Calculated properties

r2SCAN gives Fe2PtGa (P4/mmm) a free-carrier plasma energy without interband screening of 5.10 eV, a minimum unscreened plasma energy over polarizations of 4.04 eV, an energy of the lowest-lying plasmon of 17.37 eV, a Q_LSP (−ε′/ε″) at 633 nm of 0.27, an opaque-surface solar absorptance α_sol of 38 % and a VLT (10 nm film) of 24 %.
r2SCAN gives Hf2NiAl8 (P4/mmm) a free-carrier plasma energy without interband screening of 4.71 eV, a minimum unscreened plasma energy over polarizations of 3.33 eV, an energy of the lowest-lying plasmon of 16.91 eV, an opaque-surface solar absorptance α_sol of 38 %, a VLT (10 nm film) of 24 % and a spectral extent of optical hyperbolicity of 0.00 eV.
r2SCAN predicts that SrY2Zn6 (P6/mmm) has a free-carrier plasma energy without interband screening of 4.51 eV, a minimum unscreened plasma energy over polarizations of 3.90 eV, an energy of the lowest-lying plasmon of 12.43 eV, a Q_LSP (−ε′/ε″) at 633 nm of 1.0, an opaque-surface solar absorptance α_sol of 34 % and a VLT (10 nm film) of 49 %.
r2SCAN gives Cr2MnNSn (P4/mmm, tetragonal) a free-carrier plasma energy without interband screening of 2.30 eV, an energy of the lowest-lying plasmon of 14.87 eV, a Q_LSP (−ε′/ε″) at 633 nm of 0.01, an opaque-surface solar absorptance α_sol of 46 %, a VLT (10 nm film) of 30 % and an average interband dielectric loss factor ε″ over the 800–2500 nm band of 38.
r2SCAN predicts that Fe2TaZn (Fm-3m, cubic) has a free-carrier plasma energy without interband screening of 3.40 eV, an energy of the lowest-lying plasmon of 16.43 eV, an opaque-surface solar absorptance α_sol of 44 %, a VLT (10 nm film) of 26 % and an average interband dielectric loss factor ε″ over the 800–2500 nm band of 38.
r2SCAN predicts that Ba4Cu3O6Se (Im-3m, cubic) has a free-carrier plasma energy without interband screening of 2.28 eV, an opaque-surface solar absorptance α_sol of 79 %, a VLT (10 nm film) of 84 % and an average interband dielectric loss factor ε″ over the 800–2500 nm band of 4.6.
r2SCAN predicts that IrLa2PtZn (P4/nmm, tetragonal) has a free-carrier plasma energy without interband screening of 3.28 eV, a minimum unscreened plasma energy over polarizations of 1.94 eV, an energy of the lowest-lying plasmon of 11.56 eV, an opaque-surface solar absorptance α_sol of 44 %, a VLT (10 nm film) of 24 % and a spectral extent of optical hyperbolicity of 0.00 eV.
r2SCAN gives PdPtSi2Y (P4/nmm, tetragonal) a free-carrier plasma energy without interband screening of 5.06 eV, a minimum unscreened plasma energy over polarizations of 3.87 eV, an energy of the lowest-lying plasmon of 17.83 eV, a Q_LSP (−ε′/ε″) at 633 nm of 0.37, an opaque-surface solar absorptance α_sol of 42 % and a VLT (10 nm film) of 41 %.